## Y$_{3}$Pt$_{5}$Cu$_{2}$ in P4/mbm, tetragonal
r2SCAN results
volume: 18 Å³/atom

## η-carbide-type Zr$_{3}$Zn$_{3}$O
r2SCAN results
computed band-gap energy: 0.0 eV

## Hf$_{3}$BN$_{2}$ in Immm, orthorhombic
r2SCAN results
K$_{0}$: 241 GPa

## Y$_{2}$ZrPd$_{3}$Al$_{3}$ in Amm2, orthorhombic
r²SCAN+rVV10 results
formation energy: -0.8 eV per atom

## LiAg$_{7}$Cd$_{4}$Si$_{4}$Te$_{8}$Se$_{8}$ in P1, triclinic
r²SCAN+rVV10 results
volume: 28 Å³/atom

## PZT 60/40 in Cm, monoclinic
r2SCAN results
total magnetic moment per atom: 0.0 μB/atom

## KZnGaF$_{6}$ in P312, trigonal
r2SCAN results
elongation of the Wulff shape: 1
equilibrium morphology flatness: 1.4
Wulff area fraction of the main facet family: 47 %
surface energy weighted by Wulff facet area fractions: 0.42 J/m^2
formation energy of a 5 nm nanoparticle: -2.829 eV per atom
equilibrium crystal shape (ECS) sphericity Ψ: 0.93

## (201) Sr$_{3}$CuAu$_{2}$ surface in Pnma, orthorhombic
r²SCAN+rVV10 results
work function φ: 3.0 eV